Q: What does HSE06 give for Co on Bi's site in rhombohedral Bi2Te3 (space group R-3m) (remark: this charge state isn't settled)?
A: The Co–Te nearest-neighbour bond length for charge -1 is 2.80 Å and the displacement of Co from the lattice site in charge state -1 is 0.17 Å.